Calculated properties

According to DFT-r2SCAN, AgCr$_{4}$GaS$_{8}$ (F-43m) has an electron band mass of 0.49 m_0.

According to DFT-HSE06, N$_{2}$NbOY (Pmc2$_{1}$) has a calculated electronic band gap of 2.19 eV.